Calculated properties

bixbyite In2O3 (Ia-3), Pd on In's site, charge 0, spin 1/2, on the In site with 6 O at a mean 2.18 Å, about Ci symmetry, nucleus: In with 6 O at 2.14 to 2.24 Å, 3.35 Å from the atom with the most spin, mean of 2 alike, the higher in axial coupling's size of 2 such; DFT-HSE06 (remark: the sign means little, as η is near 1); ¹¹⁵In nuclear quadrupole coupling constant -74.7 MHz; asymmetry of the EFG tensor 0.95